Simulation summary

At the r2SCAN level, the (101) monoclinic Si₇O₄N₂ surface (space group P2₁) (remark: may be polar) shows a surface energy of 1.70 J/m².
At the r2SCAN level, the (11-1) surface of Ag2MgSn3Se4S4 (space group C2/m) shows a surface energy of 0.39 J/m².